Ca4MgIn3 in R-3m, no. 166, Sn_Mg, 1 out of 4
functional: DFT (PBEsol)
D(E) averaged from about 0.4 eV below to about 0.4 eV above EF: 0.492 states/eV per atom